DFT results

* ordered Ge0.25Si0.75 in P-4m2, substitutional cobalt impurity at the silicon site, ordered alloy, 4-fold Si-coordinated 1c site, mean host bond length 2.36 Å: HSE06 (remark: this method missed its lab check on levels) zero-phonon transition energy for hole capture by the q = -1 defect 0.47 eV, Franck-Condon shift d_FC for capture of a hole by a center of charge -1 0.14 eV, ⟨ħω⟩ (h⁺ capture, initial q = -1) 27 meV, lower limit of the Huang-Rhys parameter for hole capture at q = -1 5.1, classical energy barrier for hole capture by multiphonon emission at charge -1 0.20 eV, PL band maximum ħω_max for radiative capture of a VBM hole in charge state -1 0.33 eV
* diamond cubic Si in Fd-3m, Sr on Si's site: r2SCAN with HSE06 band edges (remark: not converged with the cell's size; a charge may not be stable) zero-phonon transition energy for hole capture by the q = 0 defect 0.58 eV
* cubic In2O3, substitutional bismuth impurity at the indium site, 24d Wyckoff site with 6 oxygen neighbors, average site–O distance 2.19 Å: r2SCAN with HSE06 band edges zero-phonon transition energy for hole capture by the q = +1 defect 1.57 eV, Franck-Condon shift d_FC for capture of a hole by a center of charge +1 0.77 eV, ⟨ħω⟩ (h⁺ capture, initial q = +1) 59 meV, lower limit of the Huang-Rhys parameter for hole capture at q = +1 13.2, classical energy barrier for hole capture by multiphonon emission at charge +1 0.20 eV, emission bandwidth at 300 K for hole capture by a center of charge +1 0.56 eV
* cristobalite-like GeSe2 in I-42d, substitutional arsenic impurity at the germanium site: HSE06 (remark: a charge may not be stable; this method missed its lab check on levels) zero-phonon transition energy for hole capture by the q = -1 defect 1.26 eV, Franck-Condon shift d_FC for capture of a hole by a center of charge -1 0.47 eV, ⟨ħω⟩ (h⁺ capture, initial q = -1) 18 meV, lower limit of the Huang-Rhys parameter for hole capture at q = -1 25.7, classical energy barrier for hole capture by multiphonon emission at charge -1 0.33 eV, PL band maximum ħω_max for radiative capture of a VBM hole in charge state -1 0.79 eV
* α-quartz GeO2 in P3_121, substitutional molybdenum impurity at the germanium site: r2SCAN with HSE06 band edges zero-phonon transition energy for hole capture by the q = +1 defect 2.87 eV, Franck-Condon shift d_FC for capture of a hole by a center of charge +1 1.13 eV, ⟨ħω⟩ (h⁺ capture, initial q = +1) 91 meV, lower limit of the Huang-Rhys parameter for hole capture at q = +1 12.5, classical energy barrier for hole capture by multiphonon emission at charge +1 0.67 eV, emission bandwidth at 300 K for hole capture by a center of charge +1 0.78 eV
* 2H-MoS2, tantalum interstitial defect: DD-RSH-CAM (remark: a lower state may be missing; a less sure level; a charge may not be stable; this method missed its lab check on levels) zero-phonon transition energy for hole capture by the q = +1 defect 1.03 eV, Franck-Condon shift d_FC for capture of a hole by a center of charge +1 0.06 eV, PL band maximum ħω_max for radiative capture of a VBM hole in charge state +1 0.97 eV, emission bandwidth at 300 K for hole capture by a center of charge +1 0.13 eV
* ZrO2 in P4_2/nmc, substitutional copper impurity at the zirconium site: r2SCAN with HSE06 band edges (remark: this method missed its lab check on levels) ZPL position for electron capture by a center of charge -1 3.70 eV, relaxation energy for electron capture in charge state -1 0.88 eV, average vibrational quantum for electron capture by a centre of charge -1 54 meV, Huang–Rhys factor S (lower bound, electron capture, q = -1) 16.4, classical CC-diagram barrier to nonradiative electron trapping by a defect of charge -1 2.25 eV, photoluminescence linewidth at 300 K for recombination of a conduction-band electron with the defect in charge state -1 0.58 eV
* sinoite (Si2ON2), aluminum interstitial defect: HSE06 (remark: a lower state may be missing; the guest may have taken a host atom's site; this method missed its lab check on levels) zero-phonon transition energy for hole capture by the q = 0 defect 4.01 eV, Franck-Condon shift d_FC for capture of a hole by a center of charge 0 1.65 eV, PL band maximum ħω_max for radiative capture of a VBM hole in charge state 0 2.36 eV, emission bandwidth at 300 K for hole capture by a center of charge 0 0.79 eV
* rutile TiO2 in P4_2/mnm, cobalt interstitial defect: HSE06 (remark: a lower state may be missing; this method missed its lab check on levels) ZPL position for electron capture by a center of charge +4 2.73 eV, relaxation energy for electron capture in charge state +4 0.74 eV, average vibrational quantum for electron capture by a centre of charge +4 82 meV, Huang–Rhys factor S (lower bound, electron capture, q = +4) 9.1, classical CC-diagram barrier to nonradiative electron trapping by a defect of charge +4 1.32 eV, E_em (radiative e⁻ capture, initial charge +4) 1.98 eV
* rutile SnO2 in P4_2/mnm, substitutional barium impurity at the tin site: HSE06 zero-phonon transition energy for hole capture by the q = -2 defect 1.54 eV, Franck-Condon shift d_FC for capture of a hole by a center of charge -2 0.63 eV, ⟨ħω⟩ (h⁺ capture, initial q = -2) 53 meV, lower limit of the Huang-Rhys parameter for hole capture at q = -2 11.9, classical energy barrier for hole capture by multiphonon emission at charge -2 0.33 eV, PL band maximum ħω_max for radiative capture of a VBM hole in charge state -2 0.91 eV
* 1T-HfS2, substitutional phosphorus impurity at the sulfur site: DD-RSH-CAM (remark: this method missed its lab check on levels) ZPL position for electron capture by a center of charge 0 1.37 eV
* 3C-SiC in F-43m, Ca on Si's site: HSE06 zero-phonon transition energy for hole capture by the q = -1 defect 1.24 eV, Franck-Condon shift d_FC for capture of a hole by a center of charge -1 0.43 eV, ⟨ħω⟩ (h⁺ capture, initial q = -1) 58 meV, lower limit of the Huang-Rhys parameter for hole capture at q = -1 7.3, classical energy barrier for hole capture by multiphonon emission at charge -1 0.39 eV, PL band maximum ħω_max for radiative capture of a VBM hole in charge state -1 0.81 eV
* 2H-WSe2 in P63/mmc, Br on Se's site: HSE06 (remark: not converged with the cell's size; this method missed its lab check on levels) zero-phonon transition energy for hole capture by the q = 0 defect 1.23 eV, Franck-Condon shift d_FC for capture of a hole by a center of charge 0 0.15 eV, ⟨ħω⟩ (h⁺ capture, initial q = 0) 23 meV, lower limit of the Huang-Rhys parameter for hole capture at q = 0 6.8, classical energy barrier for hole capture by multiphonon emission at charge 0 1.90 eV, PL band maximum ħω_max for radiative capture of a VBM hole in charge state 0 1.08 eV
* gamma-InSe in R3m, tungsten interstitial defect: r2SCAN+rVV10 with HSE06 band edges (remark: a lower state may be missing; an unsure finite-size correction) zero-phonon transition energy for hole capture by the q = +2 defect 0.64 eV
* alpha-AlF3 in R-3c, substitutional arsenic impurity at the fluorine site: HSE06 zero-phonon transition energy for hole capture by the q = 0 defect 5.38 eV, Franck-Condon shift d_FC for capture of a hole by a center of charge 0 1.53 eV, ⟨ħω⟩ (h⁺ capture, initial q = 0) 64 meV, lower limit of the Huang-Rhys parameter for hole capture at q = 0 23.9, classical energy barrier for hole capture by multiphonon emission at charge 0 2.42 eV, PL band maximum ħω_max for radiative capture of a VBM hole in charge state 0 3.85 eV
* alpha-quartz SiO2, substitutional platinum impurity at the silicon site: HSE06 ZPL position for electron capture by a center of charge 0 4.35 eV, relaxation energy for electron capture in charge state 0 1.14 eV, average vibrational quantum for electron capture by a centre of charge 0 93 meV, Huang–Rhys factor S (lower bound, electron capture, q = 0) 12.2, classical CC-diagram barrier to nonradiative electron trapping by a defect of charge 0 2.28 eV, E_em (radiative e⁻ capture, initial charge 0) 3.22 eV
* zinc blende BP, titanium interstitial defect: HSE06 (remark: a lower state may be missing; this method missed its lab check on levels) ZPL position for electron capture by a center of charge +2 1.60 eV, relaxation energy for electron capture in charge state +2 0.09 eV, average vibrational quantum for electron capture by a centre of charge +2 64 meV, Huang–Rhys factor S (lower bound, electron capture, q = +2) 1.3, classical CC-diagram barrier to nonradiative electron trapping by a defect of charge +2 6.63 eV, E_em (radiative e⁻ capture, initial charge +2) 1.51 eV
* 2H-MoSe2, substitutional hydrogen impurity at the selenium site: r2SCAN+rVV10 with HSE06 band edges (remark: this method missed its lab check on levels) zero-phonon transition energy for hole capture by the q = -1 defect 0.85 eV, Franck-Condon shift d_FC for capture of a hole by a center of charge -1 0.06 eV, emission bandwidth at 300 K for hole capture by a center of charge -1 0.14 eV
* alpha-Al2O3 in R-3c, silicon interstitial defect: r2SCAN with HSE06 band edges (remark: a lower state may be missing; an unsure finite-size correction) ZPL position for electron capture by a center of charge +4 4.11 eV, relaxation energy for electron capture in charge state +4 3.61 eV
* HfZrO4 in Cmmm, Y on Hf's site: HSE06 (remark: a lower state may be missing; a charge may not be stable; not checked against measurements) ZPL position for electron capture by a center of charge 0 4.98 eV, relaxation energy for electron capture in charge state 0 1.42 eV, average vibrational quantum for electron capture by a centre of charge 0 49 meV, Huang–Rhys factor S (lower bound, electron capture, q = 0) 28.7, classical CC-diagram barrier to nonradiative electron trapping by a defect of charge 0 2.23 eV, E_em (radiative e⁻ capture, initial charge 0) 3.56 eV
* C-type Dy2O3, substitutional calcium impurity at the dysprosium site, Wyckoff 8a site, 6-fold coordinated by O, mean neighbour distance 2.28 Å: HSE06 (remark: a lower state may be missing; a charge may not be stable; not checked against measurements) ZPL position for electron capture by a center of charge 0 4.90 eV, relaxation energy for electron capture in charge state 0 1.13 eV, average vibrational quantum for electron capture by a centre of charge 0 46 meV, Huang–Rhys factor S (lower bound, electron capture, q = 0) 24.7, classical CC-diagram barrier to nonradiative electron trapping by a defect of charge 0 3.17 eV, E_em (radiative e⁻ capture, initial charge 0) 3.78 eV
* orthorhombic GeSe, substitutional zinc impurity at the germanium site: r2SCAN+rVV10 with HSE06 band edges zero-phonon transition energy for hole capture by the q = -2 defect 0.93 eV, Franck-Condon shift d_FC for capture of a hole by a center of charge -2 0.30 eV, ⟨ħω⟩ (h⁺ capture, initial q = -2) 13 meV, lower limit of the Huang-Rhys parameter for hole capture at q = -2 23.5, classical energy barrier for hole capture by multiphonon emission at charge -2 0.32 eV, emission bandwidth at 300 K for hole capture by a center of charge -2 0.30 eV
* α-Si3N4 in P31c, Au on Si's site, on the 6c site with 4 N neighbours at a mean 1.74 Å: HSE06 ZPL position for electron capture by a center of charge -1 3.39 eV, relaxation energy for electron capture in charge state -1 1.43 eV, average vibrational quantum for electron capture by a centre of charge -1 69 meV, classical CC-diagram barrier to nonradiative electron trapping by a defect of charge -1 0.67 eV, E_em (radiative e⁻ capture, initial charge -1) 1.96 eV, photoluminescence linewidth at 300 K for recombination of a conduction-band electron with the defect in charge state -1 0.79 eV
* 2H-WS2, substitutional bismuth impurity at the sulfur site: DD-RSH-CAM (remark: this method missed its lab check on levels) ZPL position for electron capture by a center of charge 0 1.37 eV, relaxation energy for electron capture in charge state 0 0.10 eV, average vibrational quantum for electron capture by a centre of charge 0 22 meV, Huang–Rhys factor S (lower bound, electron capture, q = 0) 4.4, classical CC-diagram barrier to nonradiative electron trapping by a defect of charge 0 4.16 eV, E_em (radiative e⁻ capture, initial charge 0) 1.28 eV